Calculated properties

monoclinic zirconium(IV) oxide [P2_1/c, monoclinic], hafnium-lanthanum pair (Hf_Zr–La_Zr), charge -1 by r2SCAN → q_Bader(Zr) for one atom 3.1 Å from the defect center 2.65 e, q_Bader(O) for one atom 3.1 Å from the defect center -1.35 e, q_Bader(O) for one atom 3.5 Å from the defect center -1.29 e, q_Bader(O) for one atom 3.9 Å from the defect center -1.31 e, q_Bader(O) for one atom 4.0 Å from the defect center -1.36 e, Bader charge of one O atom 4.1 Å from the defect center (lower value of the 2 types at that distance) -1.35 e